We ran DFT (LDA) on monoclinic Ni$_8$AgAu (P2/m) and found that its magnetic moment is 0.45 μ_B/atom.

We ran DFT (PBEsol) on orthorhombic Cu$_2$HgGeS$_2$Te$_2$ (Fmm2) (+1.6% (010) biaxial strain) (remark: without LO-TO splitting) and found that its highest Γ-point phonon frequency is 289 cm^-1.